Simulation summary

Within HSE06, the V_O-C_O associate in β-gallium oxide (C2/m, #12) (4-fold Ga-coordinated O site (mean distance 2.01 Å) and 3-fold Ga-coordinated O site (mean distance 1.87 Å), total magnetic moment 0 μB for q = +2 and 1 μB for q = +1, metastable configuration for q = +1) (remark: one charge is never the lowest (negative U); such values missed their lab check) is found to have a reorganization energy in charge state +2, from the optimized geometry of charge state +1 of 2.27 eV.
Within PBEsol on HSE06 geometries, Cu_Hf in zircon-type hafnium silicate (charge -1, spin 1, about C2v symmetry, nucleus: O with 1 Si at 1.63 Å, 1 Cu at 2.00 Å and 1 Hf at 2.14 Å, 2.0 Å from the atom with the most spin, mean of 2 alike) is found to have an isotropic part of the ¹⁷O hyperfine tensor of -23.4 MHz, an axial component of the ¹⁷O hyperfine tensor, (A∥ − A_iso)/2 of -18.7 MHz, a ¹⁷O nuclear quadrupole coupling e²Qq/h of 4.99 MHz and a Voronoi atomic spin population ρ of 0.222 electrons.
Within r2SCAN+rVV10, a 5-atom W cluster on hydroxylated α-Al2O3(0001), with 15.3 bridging OH per nm² (lowest form found, unreacted with the surface) (remark: this method missed its lab check; the intact adatom is only metastable; rests on an intact structure that is metastable against reacting with the surface) is found to have a per-atom dissociation energy of the supported cluster into isolated adatoms of 3.65 eV.
FE PbTiO₃ (tetragonal, P4mm, (001) orientation) between the Co-terminated faces of two CoAl(001) electrodes shorted together (16 cation planes thick, ending in TiO₂ below and PbO above, CsCl-type CoAl strained to fit the film, abrupt single-domain model, polarized toward the top interface) was studied in r2SCAN+rVV10 (remark: not checked against measurements; carriers spilled into the film in r2SCAN+rVV10, so barriers and fields reflect a pinned band edge, not the interface), where its electric field across the film thickness (negative when opposing the polarisation) equals -3.5 MV/cm.
Within HSE06 (relaxed in HSE06), an interstitial O₂ molecule in 3:1:2 amorphous In-Ga-Zn oxide (ratio In:Ga:Zn) (remark: a learned potential made the glass; not checked against measurements, and a related check on crystals missed) is found to have a standard deviation of the (0/-1) charge transition level across sites adjacent to voids of 0.42 eV.
Within r2SCAN ΔSCF, the Sn_Ga-Be_Ga associate in wurtzite gallium nitride (P6₃mc, #186) (charge 0, atom: Sn with 4 N at 2.03 to 2.08 Å, part of the defect) (remark: such values missed their lab check, which had only other elements) is found to have a Sn 3d core-level shift with respect to Sn_Ga in the +1 charge state of -0.48 eV, an initial-state contribution to the Sn 3d core-level shift relative to substitutional Sn on the Ga site in charge state +1 of -0.49 eV and a Sn 3d XPS shift due to final-state effects (referenced to tin substituting for gallium in the +1 charge state) of 0.01 eV.
Within LDA, a parallel bilayer of GaSe midway between AbbA BccB and AbbA CaaC stacking (under a vertical pressure of 1 GPa, sites lettered from the bottom, anions in capitals) (remark: not checked against measurements) is found to have an energy (enthalpy) relative to AbbA BccB stacking of 24.52 meV per unit cell and a vdW gap d_vdW (atomic plane to atomic plane) of 3.064 Å.
Within r2SCAN+rVV10 on rev-vdW-DF2 geometries, an ordered monolayer of the carboxylic acid C7H5F9O2 (R-COOH → RCOO* + ½ H2, R = 1H,1H,2H,2H-perfluorohexyl) on bare Ir(111) (3.14 molecules per nm², 2 per cell) (remark: not checked against measurements; a thicker slab probably binds a little more strongly) is found to have an energy of reaction per attached molecule starting from the unfunctionalised substrate and the gas (negative if downhill) of -1.47 eV.
Within LAK on r2SCAN geometries, a Ga atom (bonded to 4 O; to 5 O without the defect; 2.42 Å from the defect) at an O vacancy holding two H (charge 0; as two H on metals; the missing O was bonded to 3 Ga and 1 Zn; nearest metals Ga at 1.7 Å, Ga at 2.0 Å, Ga at 2.4 Å, Zn at 2.7 Å and Ga at 3.5 Å) in amorphous mixed oxide of indium, gallium and zinc in the atomic proportions 1:4:1 (remark: such values missed their lab check; a learned potential made the glass) is found to have a C_Q(⁷¹Ga) of 13.5 MHz.
gaseous SiH2(NH2) (name: amidodihydridosilicon) was studied in binary-encounter-Bethe (BEB) theory on G0W0 levels//ωB97X-D3(BJ) (remark: not checked against measurements), where its total electron impact ionisation cross-section at 50 eV equals 7.12 Å², its total electron impact ionisation cross-section at 70 eV equals 7.26 Å², its total electron impact ionisation cross-section at 100 eV equals 6.85 Å², its total electron impact ionisation cross-section at 200 eV equals 5.21 Å², its total electron impact ionisation cross-section at 500 eV equals 2.95 Å² and its total electron impact ionisation cross-section at 1000 eV equals 1.77 Å².
Within HSE06 on r2SCAN geometries, a Ga atom (bonded to 4 O; 3.29 Å from the defect) at an O vacancy holding two H (charge 0; as two H on metals; the missing O was bonded to 1 In and 2 Ga; nearest metals Ga at 2.0 Å, Ga at 2.1 Å, In at 2.4 Å, In at 2.9 Å and Ga at 3.6 Å) in amorphous In-Ga mixed oxide with a molar In-to-Ga ratio of 2:1 (remark: such values missed their lab check; a learned potential made the glass) is found to have a C_Q(⁷¹Ga) of 15.3 MHz.
splitting of Ti(C₆H₆)₂(NH₃)* into Ti(C₆H₆)₂* + NH₃* on the mixed nitrogen/titanium-terminated TiN(100) surface was studied in harmonic transition-state theory on RPBE//rev-vdW-DF2, where its log10 kf(200 °C) in s⁻¹ equals 13.0, its log10 kf(300 °C) in s⁻¹ equals 13.1, its log10 kf(400 °C) in s⁻¹ equals 13.1 and its log10 kb (s⁻¹ per site, unit coverages) at 300 °C equals 5.7.
Within RPBE on r2SCAN+rVV10 geometries, Cr adatom on a free-standing 1H-WS₂ monolayer with two neighbouring V_S2 column vacancies, top and bottom S missing in each (remark: the same calculation in r2SCAN+rVV10 missed its lab check) is found to have a saddle-point energy for permeation relative to the free atom of -0.06 eV.
Within r2SCAN ΔSCF on r2SCAN+rVV10 geometries, a surface F atom (bonded to 3 Hf; 3.6 Å below the adsorbate-free surface's top heavy atom; one of 2 alike) beside intact adsorbed AlMe3 on fluorinated monoclinic HfO2(-111), with 18.3 F per nm² (coverage 0.76 per nm²) (remark: its lab check passed, but had no case like this; the surface is metastable, as it has a lower form; partly dissociated, with a bond stretched by over 18%; at best metastable, as a reacted form is lower; a bond of the surface opens) is found to have a F 1s core ionization energy (relative to the vacuum level of the surface with no adsorbate, calibrated using one experimental peak) of 692.80 eV.
Within r2SCAN + harmonic transition-state theory, an O vacancy near the interface of GeO2 on Ge(001) (model 2) (1.5 Å into the Ge from interface 1, total charge 0, reaction: Ge-Ge + H2 → Ge-H + H-Ge) (remark: one path at one site in one model; only H's modes are counted; no tunnelling; not checked against measurements) is found to have a H/D KIE for the forward step at 125 °C of 2.5 and a H/D KIE for the forward step at 400 °C of 2.2.
Within r2SCAN, an In atom (bonded to 6 O; 3.89 Å from the defect) at interstitial H (charge -1; as H on metal; nearest metals In at 1.8 Å, In at 2.2 Å, In at 2.8 Å, In at 3.0 Å and In at 3.3 Å) in amorphous In-Zn mixed oxide with a molar In-to-Zn ratio of 5:1 (remark: not checked against measurements; a learned potential made the glass; the structure isn't a minimum in HSE06; usually not the lowest form at this charge; without the cell's charged background, about 0.2 eV higher per unit of positive charge; with the core hole its sign may differ) is found to have an In 1s BE shift (initial state only) vs. mean In BE of the defect-free film of -0.17 eV and a change in the atom's initial-state In 1s binding energy on introducing the defect of -0.08 eV.